## RuAl6Si2 in P-62m, (10-10) surface, 17.5 Å film
WC results
workfunction: 3.91 eV

## (001) Pd6Au5Ag surface in P2/m, t_film = 20.6 Å
HSE06 results
workfunction: 5.31 eV

## Sc2HfP2 in P4/mbm, (100) surface, 13.8 Å film
r²SCAN results
workfunction: 3.91 eV

## (110) ordered Hf0.8Zr0.2Co surface in P4/mmm, t_film = 6.6 Å
PBEsol results
workfunction: 4.08 eV

## Ti2PtNi2, slab model of the (100) surface, thickness: approx. 10 Å, indexing: ordered cell, substitution: Pd for outermost Ni
HSE06 results
workfunction: 3.93 eV

## (100) Co2Pt surface in C2/m, t_film = 15.4 Å
HSEsol results
workfunction: 4.59 eV

## (110) Sc2SbTe surface in P4/mmm, t_film = 5.8 Å
LDA results
remark: doubtful
workfunction: 4.15 eV

## (010) monoclinic WP2 surface, t_film = 6.3 Å
PBEsol results
workfunction: 4.85 eV

## Ti2TaSi6 in C222, (001) surface, 13.1 Å film
PBEsol results
workfunction: 3.91 eV

## Sc4FeGa in C2/c, (001) surface, 10.6 Å film
HSE06 results
workfunction: 3.22 eV

## (010) Pd3Ag4 surface in Immm, t_film = 4.0 Å
PBEsol results
remark: doubtful
workfunction: 4.81 eV

## (110) NbMnCoGa surface in F-43m, t_film = 4.2 Å
PBEsol+SOC results
workfunction: 4.38 eV

## (010) Fe2Co2Al7 surface in C2/m, t_film = 11.1 Å
HSE06 results
remark: doubtful: the k-mesh, or the interpolation on it, may be too coarse
workfunction: 4.01 eV

## CaLaPdAu, slab model of the (110) surface, thickness ≈ 10 Å, Ni substituted for the outermost Au
SOGGA results
workfunction: 2.65 eV

## Ru2Al3 in I4/mmm, (110) surface, 6.5 Å film
r2SCAN+rVV10 results
workfunction: 4.66 eV

## (100) La2Ir2Ni surface in Immm, t_film = 6.4 Å
r²SCAN results
workfunction: 2.91 eV

## (101) MgZr4Cu surface in P4/mmm, t_film = 12.1 Å
TM results
workfunction: 3.35 eV

## Ta2NbP, (010) film, about 14 Å thick (on the ordered crystal's own axes), with Zr for the outermost Nb
HSE03 results
workfunction: 3.84 eV

## Hf2ZrNbN3 in R3m, (11-20) surface, 7.9 Å film
PBEsol results
workfunction: 3.42 eV

## PtPdTe3Se in P3m1, sheet, 3 layers
r²SCAN results
remark: doubtful
workfunction: 5.44 eV

## ScCoBN in P4/nmm, (100) surface, 8.2 Å film
vdW-DF3-opt2 results
workfunction: 4.27 eV

## (11-20) RhPd2In6 surface in P-3m1, t_film = 6.7 Å
MGGAC results
workfunction: 4.41 eV

## Ca2MnI6, neutral Mn vacancy in a sheet, 36-atom cell
LDA results
workfunction: 6.27 eV

## (010) Ti6WIr5 surface in Cmmm, t_film = 19.3 Å
r²SCAN results
workfunction: 4.54 eV